DFT results

Rb₃TaS₄ in Pnma, orthorhombic was studied in r2SCAN+rVV10, where its n-type DOS effective mass equals 2.7 m_e, its effective conduction band density of states (300 K) equals 1.1e+20 cm⁻³, its E_CB2 − E_CB1 equals 0.02 eV, its mh* equals 3.5 m_e, its hole density-of-states effective mass equals 3.2 m_e and its hole effective density of states (Nv) at 300 K equals 1.4e+20 cm⁻³.
Within r2SCAN+rVV10, CeOBr₂ in P6₃/mmc, hexagonal is found to have an n-type DOS effective mass of 46 m_e, an effective conduction band density of states (300 K) of 7.9e+21 cm⁻³, an E_CB2 − E_CB1 of 0.00 eV, a mh* of 1.7 m_e, a hole density-of-states effective mass of 3.5 m_e and a hole effective density of states (Nv) at 300 K of 1.7e+20 cm⁻³.
Within r2SCAN+rVV10, Cs₂AlBS₄ in Fddd, orthorhombic is found to have an n-type DOS effective mass of 1.6 m_e, an effective conduction band density of states (300 K) of 4.9e+19 cm⁻³, an E_CB2 − E_CB1 of 0.00 eV, a mh* of 1.9 m_e, a hole density-of-states effective mass of 2.6 m_e and a hole effective density of states (Nv) at 300 K of 1.1e+20 cm⁻³.
Within r2SCAN+rVV10, Cs₅PaS₅ in C2, monoclinic is found to have an n-type DOS effective mass of 18 m_e, an effective conduction band density of states (300 K) of 1.9e+21 cm⁻³, an E_CB2 − E_CB1 of 0.03 eV, a mh* of 4.2 m_e, a hole density-of-states effective mass of 9.8 m_e and a hole effective density of states (Nv) at 300 K of 7.7e+20 cm⁻³.